Computed values

Task: estimate the SCAN+rVV10 result for YCu (space group Pm-3m).
Answer: volume 20.3 Å³/atom

Q: What does AM05 give for TiMoNi (space group I4mm)?
A: The volume is 13.6 Å³/atom.

Task: estimate the MACE-MPA-0+D3(BJ) (machine-learned potential) result for Na2AcLuTe4 (space group P2/m).
Answer: volume 31.6 Å³/atom

Q: What does rVV10 give for Mo3SSe5 (space group P3m1)?
A: The volume is 20.7 Å³/atom.

Q: What does HSE give for MgZrRu4 (space group F-43m)?
A: The volume is 15.7 Å³/atom.

Task: estimate the SCAN+rVV10 result for CaHfTiPt2 (space group I-4m2).
Answer: volume 20.7 Å³/atom

Q: What does GGA-PBEsol give for Na2MgSnSe4 (space group I-4) (P = 1.5 GPa)?
A: The volume is 26.3 Å³/atom.

Task: estimate the SevenNet-l3i5+D3(BJ) (machine-learned potential) result for Sr3CdS4 (space group Pm-3m).
Answer: volume 25.4 Å³/atom